Computed values

Crystal; Space group; Case; Functional; Result
orthorhombic Ta₂ZrN₄; Cmcm, No. 63; As_{N} center (next to 4 Ta), doped with 12.5% arsenic; HSE06; density of states within about 0.4 eV of the Fermi level 0.105 states/eV per atom
monoclinic Pd₅Ca₆; C2/m, No. 12; Pt_{Pd} center (site 1 of 3), 1/15 substitution; HSE06; density of states within about 0.4 eV of the Fermi level 0.328 states/eV per atom
hexagonal Sn₂FeZr₃Hf₃; P6̄2m, No. 189; -; r2SCAN; "density of states within about 0.4 eV of the Fermi level 0.865 states/eV per atom; energy of mixing from Zr6FeSn2 and Hf6FeSn2 in the P-62m structure 35.71 meV/atom"
orthorhombic LaGe₅; Immm, No. 71; Al_{Ge} center (10-fold site), 1/20 substitution; r2SCAN; density of states within about 0.4 eV of the Fermi level 0.392 states/eV per atom
rhombohedral NbLa₂MgO₆; R3̄, No. 148; Cl_{O} center, 1/18 substitution; r2SCAN; density of states within about 0.4 eV of the Fermi level 0.378 states/eV per atom
Ir3Rh3Pt2Al8; Fmm2; -; LDA; density of states within about 0.4 eV of the Fermi level 0.277 states/eV per atom
HfTi7C4N4; R3m; Bi substituting for Ti (site 6 of 7), 4.76% Bi; HSE06; density of states within about 0.4 eV of the Fermi level 0.196 states/eV per atom
D019 Ir₃Mo; -; Zn_{Ir} center, 1/18 substitution; r2SCAN+SOC; density of states within about 0.4 eV of the Fermi level 0.633 states/eV per atom
CuNi2TeO6; R3; Li substituting for Cu, 1 in 4; SOGGA11; "density of states within about 0.4 eV of the Fermi level 0.595 states/eV per atom; spin polarisation near the Fermi level -9.14 %; net spin moment of the cell 2.076 μB; largest spin moment on one atom 1.436 μB"
cubic Ni₄PtZr; F4̄3m, No. 216; -; HSE06; density of states within about 0.4 eV of the Fermi level 0.548 states/eV per atom
Y2BiO2; I4/mmm; Cd substituting for Y, 25% Cd; HSE06; density of states within about 0.4 eV of the Fermi level 0.167 states/eV per atom
cubic ZrScBa₂O₆; Fm3̄m, No. 225; -; r2SCAN; density of states within about 0.4 eV of the Fermi level 0.720 states/eV per atom
Ba2LaCo2TaO8; P4/mmm; neutral Ba vacancy, 28-atom cell; vdW-DF2; "density of states within about 0.4 eV of the Fermi level 0.454 states/eV per atom; spin polarisation near the Fermi level -57.58 %; net spin moment of the cell 10.09 μB; largest spin moment on one atom 2.177 μB"
hexagonal NiZrMg₁₄; P6̄m2, No. 187; neutral v_{Mg} center (next to 12 Mg), 32 atoms/cell; r2SCAN; density of states within about 0.4 eV of the Fermi level 0.512 states/eV per atom
Zr5Te4; I4/m; Ta substituting for Zr (12-fold site), 10% Ta; PBEsol; density of states within about 0.4 eV of the Fermi level 0.542 states/eV per atom
tetragonal Ni₁₂W₂Re; I4/m, No. 87; -; PBEsol; "density of states within about 0.4 eV of the Fermi level 0.976 states/eV per atom; shear modulus (Hill average) 115.8 GPa; Young's modulus (Hill average) 303.8 GPa; elastic constant C11 386.9 GPa; elastic constant C12 194.5 GPa; elastic constant C13 223.7 GPa"
hexagonal NiZr₄C₃; P6₃/mmc, No. 194; -; HSE06; density of states within about 0.4 eV of the Fermi level 0.233 states/eV per atom
W2Ru3Ir3; Pm; Pd substituting for Ir (site 3 of 3), 1 in 12; PBEsol; density of states within about 0.4 eV of the Fermi level 0.543 states/eV per atom
trigonal Nb₂HfC₃; P3̄m1, No. 164; Ti_{Nb} center, 1/8 substitution; r2SCAN; density of states within about 0.4 eV of the Fermi level 0.273 states/eV per atom
orthorhombic Pd₅Si; Cmcm, No. 63; neutral v_{Pd} center (next to 10 Pd and 3 Si), 36 atoms/cell; r2SCAN; density of states within about 0.4 eV of the Fermi level 0.668 states/eV per atom
Pt3B; P6322; -; PBEsol; density of states within about 0.4 eV of the Fermi level 0.408 states/eV per atom
orthorhombic Ta₇Ge; Fmmm, No. 69; -; BEEF-vdW; density of states within about 0.4 eV of the Fermi level 0.959 states/eV per atom
Zr2Pt3Si4; P21/c; neutral Si vacancy (11-fold site), 36-atom cell; PBEsol; density of states within about 0.4 eV of the Fermi level 0.412 states/eV per atom
hexagonal Bi₂MnSc₆; P6̄2m, No. 189; Si_{Bi} center, doped with 25% silicon; HSE12s; "density of states within about 0.4 eV of the Fermi level 0.337 states/eV per atom; spin polarisation near the Fermi level 26.78 %; net spin moment of the cell 2.369 μB; largest spin moment on one atom 4.318 μB"